1. uncovered (0001) face of ruthenium, surface Ru atom (bonded to 9 Ru, and to Ti of the adsorbate; level with the adsorbate-free surface's top heavy atom) beside intact adsorbed TiF4, surface coverage 0.99 nm⁻²: RPBE ΔSCF on r²SCAN+rVV10 geometries (remark: its lab check passed, but had no case like this) core-level Ru 3d5/2 binding energy (from the Fermi level, calibrated to one measured line) 279.53 eV, core-level Ru 3d5/2 binding-energy shift (relative to the substrate's own line) -0.47 eV
2. fluorinated monoclinic HfO2(001), with 7.6 bridging F per nm², Ru atom (bonded to 10 C) of intact adsorbed Ru(EtCp)2, coverage 0.95 per nm²: r²SCAN ΔSCF on r²SCAN+rVV10 geometries (remark: its lab check passed, but had no case like this; one of several forms of this termination; the surface is metastable, as it has a lower form; its calibration, in a metal, may not carry over; less sure for a transition metal in a compound) core-level Ru 3d5/2 binding energy (from the vacuum level of the adsorbate-free surface, calibrated to one measured line) 285.54 eV
3. Si(110) slab with every first-layer Si singly terminated by H, Ru atom (in HO4Ru; bonded to H and 4 O, and to 2 Si of the surface) of reacted RuO4 (split into HO3Ru (with H from the slab, on Si) and O (on Si)), surface coverage 0.80 nm⁻²: r²SCAN ΔSCF on r²SCAN+rVV10 geometries (remark: its lab check passed, but had no case like this; its calibration, in a metal, may not carry over; other products may be lower; less sure for a transition metal in a compound) core-level Ru 3d5/2 binding energy (from the vacuum level of the adsorbate-free surface, calibrated to one measured line) 285.40 eV
4. bare TiN(111), ending in Ti, Ru atom (bonded to 3 Ti of the surface) of reacted RuO4 (split into Ru (on Ti) and 4 × O (on Ti)), surface coverage 1.08 nm⁻²: r²SCAN ΔSCF on r²SCAN+rVV10 geometries (remark: its lab check passed, but had no case like this; its calibration, in a metal, may not carry over; other products may be lower; less sure for a transition metal in a compound) core-level Ru 3d5/2 binding energy (from the Fermi level, calibrated to one measured line) 278.83 eV
5. clean (110)-oriented RuAl surface, surface Ru atom (bonded to 6 Al and 4 Ru, and to C of the adsorbate; 0.1 Å above the adsorbate-free surface's top heavy atom) beside intact adsorbed NiCp2, surface coverage 1.00 nm⁻²: r²SCAN ΔSCF on r²SCAN+rVV10 geometries (remark: its lab check passed, but had no case like this; partly dissociated, with a bond stretched by over 18%; its calibration, in a metal, may not carry over) core-level Ru 3d5/2 binding energy (from the Fermi level, calibrated to one measured line) 278.76 eV
6. amorphous Al2O3 with 7.2 OH groups/nm², Ru atom (in a molecule with no bond to the surface; bonded to 7 C) of intact adsorbed tricarbonyl(1,3-cyclohexadiene)ruthenium, surface coverage 0.90 nm⁻²: r²SCAN ΔSCF on r²SCAN+rVV10 geometries (remark: its lab check passed, but had no case like this; one small patch, and a learned potential made the glass; the surface is metastable, as it has a lower form; its calibration, in a metal, may not carry over; less sure for a transition metal in a compound) core-level Ru 3d5/2 binding energy (from the vacuum level of the adsorbate-free surface, calibrated to one measured line) 287.25 eV
7. uncovered (111) face of rhodium, Ru atom (bonded to 6 C, and to 4 Rh of the surface) of intact adsorbed RuCp2, surface coverage 1.01 nm⁻²: RPBE ΔSCF on r²SCAN+rVV10 geometries (remark: its lab check passed, but had no case like this; partly dissociated, with a bond stretched by over 18%; its calibration, in a metal, may not carry over; at best metastable, as a reacted form is lower; less sure for a transition metal in a compound) core-level Ru 3d5/2 binding energy (from the Fermi level, calibrated to one measured line) 279.75 eV
8. W(110) with half a monolayer of O adsorbed at three-fold hollows in a (2×1) pattern, Ru atom (in O2Ru; bonded to 2 O, and to 3 W of the surface) of reacted RuO4 (split into O2Ru (on W) and 2 × O (on W)), surface coverage 0.88 nm⁻²: RPBE ΔSCF on r²SCAN+rVV10 geometries (remark: its lab check passed, but had no case like this; its calibration, in a metal, may not carry over; other products may be lower; less sure for a transition metal in a compound) core-level Ru 3d5/2 binding energy (from the Fermi level, calibrated to one measured line) 279.12 eV
9. clean Si-Co-Si trilayer-terminated CoSi2(111), Ru atom (bonded to 4 O, and to Co of the surface) of intact adsorbed RuO4, surface coverage 0.91 nm⁻²: RPBE ΔSCF on r²SCAN+rVV10 geometries (remark: its lab check passed, but had no case like this; partly dissociated, with a bond stretched by over 18%; may be in another magnetic state; its calibration, in a metal, may not carry over; at best metastable, as a reacted form is lower; a bond of the surface opens; less sure for a transition metal in a compound) core-level Ru 3d5/2 binding energy (from the Fermi level, calibrated to one measured line) 280.01 eV